RePtS2Te2 (Imm2), +2% biaxial strain in the (100) plane
functional: DFT (PBEsol)
maximum first-shell bond length around rhenium: 2.777 Å
perpendicular strain ε⊥ along the (100) normal: -0.814 %

ReMoS2Te2 (Imm2), +2.4% biaxial strain in the (001) plane
functional: r2SCAN meta-GGA
maximum first-shell bond length around rhenium: 2.349 Å
perpendicular strain ε⊥ along the (001) normal: -3.285 %

Re2V2TaSc (Imm2), at 8 GPa
functional: DFT (PBEsol)
maximum first-shell bond length around rhenium: 2.554 Å
volumetric strain: -3.218 %

ReTaSi (Ima2), +1% biaxial strain in the (100) plane
functional: r2SCAN meta-GGA
remark: doubtful: a label or description may not fit the structure that was computed
maximum first-shell bond length around rhenium: 3.026 Å

ReWSe4 (Cm), +0.8% biaxial strain in the (100) plane
functional: PBE+D3(BJ)
maximum first-shell bond length around rhenium: 2.541 Å
perpendicular strain ε⊥ along the (100) normal: -0.622 %

TiMo2ReS8 (Pmm2), +0.5% biaxial strain in the (010) plane
functional: PBE+D3(BJ)
maximum first-shell bond length around rhenium: 2.393 Å
perpendicular strain ε⊥ along the (010) normal: -0.053 %

ReW2 (Fmmm), +1% biaxial strain in the (001) plane
functional: DFT (PBEsol)
maximum first-shell bond length around rhenium: 2.742 Å
perpendicular strain ε⊥ along the (001) normal: -0.901 %

MoReTe4 (Cm), -1% uniaxial strain along [010]
functional: PBE+D3(BJ)
maximum first-shell bond length around rhenium: 3.355 Å
average lateral strain: 0.380 %

RbKRe4As4 (C2/m), +1% biaxial strain in the (010) plane
functional: DFT-LDA
maximum first-shell bond length around rhenium: 2.825 Å

Re2W2S4TeSe3 (Pm), at 2 GPa
functional: PBE+D3(BJ)
maximum first-shell bond length around rhenium: 2.946 Å
volumetric strain: -3.393 %

ReW2NbS8 (Pmm2), +1.6% uniaxial strain along [001]
functional: rev-vdW-DF2
maximum first-shell bond length around rhenium: 2.409 Å
average lateral strain: -0.310 %

Re3B (Cmcm), -2.25% biaxial strain in the (001) plane
functional: r2SCAN meta-GGA
maximum first-shell bond length around rhenium: 2.208 Å
perpendicular strain ε⊥ along the (001) normal: 2.571 %

ReLa3O8 (Cmcm), +0.5% uniaxial strain along [100]
functional: DFT (PBEsol)
maximum first-shell bond length around rhenium: 1.947 Å
average lateral strain: -0.206 %

ReZnS4 (P2/m), at 6 GPa
functional: DFT (PBEsol)
maximum first-shell bond length around rhenium: 2.339 Å
volumetric strain: -4.494 %